DFT results

Crystal	Symmetry	Case	expt.	Functional	Remark	Result
SnSeO5	C2/c	-	-	PBEsol	doubtful	orientationally averaged effective hole mass (harmonic average) 2.800 mₑ
rhombohedral NaBrF₂	R-3m, #166	-	-	PBEsol	-	orientationally averaged effective hole mass (harmonic average) 1.286 mₑ
Ga4Al4TeSe7	P3m1	-1.5% biaxial strain in the (0001) plane	-	r²SCAN+D3(BJ)	-	orientationally averaged effective hole mass (harmonic average) 0.274 mₑ; strain energy 4.617 meV per atom; avg. in-plane stress (+ = tension) -1.921 GPa
monoclinic Ag₂CO₃	-	-0.75% uniaxial strain along [100]	-	LAK	doubtful	orientationally averaged effective hole mass (harmonic average) 1.277 mₑ
monoclinic GaAl₂P₃	Cc, #9	-1% uniaxial strain along [100]	-	r2SCAN	-	orientationally averaged effective hole mass (harmonic average) 0.346 mₑ; strain energy 0.933 meV per atom; uniaxial stress (+ tensile, − compressive) -1.418 GPa
Li2YScTe4	P-1	-	-	BLYP	doubtful: the gap is so narrow that the bands may be inverted	orientationally averaged effective hole mass (harmonic average) 0.281 mₑ
rhombohedral LaAlO3	R-3c	+3.6% shear strain between [1-100] and [11-20]	-	r2SCAN	doubtful	orientationally averaged effective hole mass (harmonic average) 1.518 mₑ
wurtzite ZnTe	-	-	ZnTe (zincblende, F-43m): hole mass = 0.6 m_e	rMGGAC	-	orientationally averaged effective hole mass (harmonic average) 0.323 mₑ
CO2	Pa-3	at 1.5 GPa	-	rVV10	-	orientationally averaged effective hole mass (harmonic average) 3.649 mₑ
monoclinic LaY₂Lu₃O₉	Cm, #8	-	-	PBEsol	doubtful	orientationally averaged effective hole mass (harmonic average) 2.298 mₑ
nitronium nitrate (N2O5)	P63/mmc	at 1 GPa	-	LMBJ	doubtful	orientationally averaged effective hole mass (harmonic average) 6.589 mₑ
W2Mo2SeTe7	P3m1	+1% uniaxial strain along [1-100]	-	r²SCAN+rVV10	-	orientationally averaged effective hole mass (harmonic average) 1.387 mₑ; strain energy 0.975 meV per atom; uniaxial stress (+ tensile, − compressive) 1.283 GPa
CH4	I-43m	at 1 GPa	-	mBEEF	doubtful	orientationally averaged effective hole mass (harmonic average) 1.773 mₑ
Cu4CdHgBr8	Amm2	-	-	r2SCAN	-	orientationally averaged effective hole mass (harmonic average) 0.780 mₑ; optical transition energy (median) 5.324 eV
C5FeO5	C2/c	+1.2% biaxial strain in the (100) plane	-	rVV10	doubtful	orientationally averaged effective hole mass (harmonic average) 6.040 mₑ
monoclinic CsKAu₂Cl₈	C2, #5	+1.5% shear strain between [010] and [001]	-	PBEsol	doubtful	orientationally averaged effective hole mass (harmonic average) 3.718 mₑ
CdPb2Br6	R-3m	-	-	r²SCAN+rVV10	-	orientationally averaged effective hole mass (harmonic average) 1.212 mₑ
BiScTe3	R3m	-	-	PBEsol	-	orientationally averaged effective hole mass (harmonic average) 0.229 mₑ
BaS	Pm-3m	at 6 GPa	-	r2SCAN	doubtful	orientationally averaged effective hole mass (harmonic average) 0.464 mₑ
monoclinic ScSbSe₃	P2₁/m, #11	+1.6% biaxial strain in the (001) plane	-	rVV10	-	orientationally averaged effective hole mass (harmonic average) 0.531 mₑ; strain energy 3.627 meV per atom; avg. in-plane stress (+ = tension) 1.311 GPa
orthorhombic MgSn₂Se₂Te	Fmm2, #42	-	-	OFR2	-	orientationally averaged effective hole mass (harmonic average) 0.185 mₑ
monoclinic Mg₂Zn₂Se₃Te	C2, #5	-	-	vdW-DF-C09	-	orientationally averaged effective hole mass (harmonic average) 0.351 mₑ
Rb3NbO4	I-42m	+3% biaxial strain in the (100) plane	-	r2SCAN	doubtful	orientationally averaged effective hole mass (harmonic average) 3.970 mₑ
orthorhombic MgNb₂S₄	Pnnm, #58	-	-	SOGGA	-	orientationally averaged effective hole mass (harmonic average) 0.544 mₑ